Calculated properties

Fe2PtCu2Ni2 in C2/m | MACE-MPA-0 (machine-learned potential) | bulk modulus: 172 GPa
SiGeO4 in P-3m1 | LDA | cell volume per atom: 10.1 Å^3/atom
Ti5Ta in Amm2 | LDA | density of states within about 0.2 eV of the Fermi energy: 1.471 states/eV per atom
Mo$_2$WTaS$_8$ in #8, -3.6% (100) biaxial strain, out-of-plane dimension fixed | r²SCAN+D3(BJ) | mean distance to the closest neighbouring atom: 2.388 Å | shortest center-to-vertex distance in the Ta coordination polyhedron: 2.408 Å | longest Ta bond length in the first coordination shell: 2.415 Å
Cu3N in Pm-3m, +1.6% biaxial strain in the (110) plane, other dimensions held | PET-OMAD-S+D3(BJ) (machine-learned potential) | E(ε) − E(0): 5.944 meV atom⁻¹ | mean in-plane stress σ$_∥$ (positive = tensile): 4.410 GPa
PdRbCsC$_2$ in #156 | PBEsol | bulk modulus: 34 GPa
AlAg$_2$Ti in #123 | HISS | calculated VBM–CBM gap: 0.00 eV
PdTeO$_3$ in #11, +2% isotropic strain within the (001) plane | N12 | strong optical absorption onset E$_{onset}$ at 10 μm⁻¹: 1.804 eV | reflectivity at 589 nm: 26.01 % | real part of the complex refractive index at 589 nm: 2.841 | k at 589 nm: 0.779 | real part of the complex refractive index at 193 nm: 1.824 | k at 193 nm: 1.490